DFT results

1. the reaction Rh(CH2CHCH2)* → Rh(CH2CHCH)* + H* on Rh(100): rev-vdW-DF2 (remark: this method puts whole depositions too far uphill) reaction energy (each species adsorbed separately) -0.11 eV
2. CH(ads) → C(ads) + H(ads) on Ir(100): r2SCAN+rVV10//rev-vdW-DF2 (remark: not checked against measurements) reaction energy (each species adsorbed separately) 0.01 eV
3. surface reaction AlH2(CH3)* → AlH(CH3)* + H* over η2-CuAl(001) (Al/Cu termination, b < c < a setting): r2SCAN+rVV10//rev-vdW-DF2 (remark: this method puts whole depositions too far uphill) reaction energy (each species adsorbed separately) 0.34 eV
4. the reaction H2* + Cl* → HCl* + H* on Mo(321) precovered with 7.2 Cl per nm², 1.11 nm² cell: RPBE//rev-vdW-DF2 (remark: not checked against measurements) reaction energy (each species adsorbed separately) 0.87 eV